Calculated properties

## Cu8O2SeS (F-43m)
DFT-PBEsol results
remark: doubtful: the cell and its end members may not have kept one structure
mixing enthalpy with respect to P-43m Cu4OS and P-43m Cu4OSe: 8.563 meV/atom